Computed values

| Crystal | Symmetry | Theory | Result |
|---|---|---|---|
| Ba₃SrTa₂O₉ | P-3m1 | r2SCAN | directionally averaged high-frequency permittivity 4.10 |
| skutterudite IrP₃ | - | r2SCAN | directionally averaged high-frequency permittivity 12.78 |
| Sr₂AlSbS₅ | Cmc2₁ | r2SCAN | directionally averaged high-frequency permittivity 6.06 |
| HgCdS2 | I-42d | r2SCAN+rVV10 and r2SCAN | directionally averaged high-frequency permittivity 7.30 |
| Sr₂PdO₃ | Immm | r2SCAN | directionally averaged high-frequency permittivity 5.07 |
| Ge₃TeSe₂ | P3m1 | r2SCAN+rVV10 and r2SCAN | directionally averaged high-frequency permittivity 28.99 |
| Ba₃Sr₃Sb₄As₂ | P-62m | r2SCAN+rVV10 and r2SCAN | directionally averaged high-frequency permittivity 9.70 |
| TiFeCoAl | F-43m | r2SCAN | directionally averaged high-frequency permittivity 35.60 |
| AgCdInS₃ | Cm | r2SCAN+rVV10 and r2SCAN | directionally averaged high-frequency permittivity 6.39 |
| TaNiGa | F-43m | r2SCAN | directionally averaged high-frequency permittivity 24.24 |
| TaMnCoAl | F-43m | r2SCAN | directionally averaged high-frequency permittivity 31.48 |
| GaNb(PO₄)₂(SO₄) | Cc | r2SCAN | directionally averaged high-frequency permittivity 3.06 |
| Cu2HgSiS4 | I-42m | r2SCAN | directionally averaged high-frequency permittivity 8.34 |
| Cu₂CdGeSe₂S₂ | C2 | r2SCAN | directionally averaged high-frequency permittivity 9.71 |
| CuZnGaSe₃ | Cm | r2SCAN | directionally averaged high-frequency permittivity 8.58 |
| Ag₂HgSiSe₂S₂ | Fmm2 | r2SCAN | directionally averaged high-frequency permittivity 7.87 |
| LiSrTa₂O₆(OH) | Ama2 | r2SCAN | directionally averaged high-frequency permittivity 4.04 |
| Bi₃AsTe₆ | R3m | r2SCAN+rVV10 and r2SCAN | directionally averaged high-frequency permittivity 29.51 |
| alpha-ZnSO₄ | - | r2SCAN | directionally averaged high-frequency permittivity 2.86 |
| InSiTe3 | P-31m | r2SCAN | directionally averaged high-frequency permittivity 11.00; mean static relative permittivity ε_s 17.3; mean energy ⟨ħω⟩ of the polar phonon modes 17 meV; average phonon energy 18 meV |
| TmNiBi | F-43m | r2SCAN | directionally averaged high-frequency permittivity 20.13 |
| Ba2BiO4 | C2 | r2SCAN | directionally averaged high-frequency permittivity 7.20 |
| SrCu₂SnSe₄ | I222 | r2SCAN+rVV10 and r2SCAN | directionally averaged high-frequency permittivity 8.03 |
| PtBe₅ | F-43m | r2SCAN | directionally averaged high-frequency permittivity 20.29 |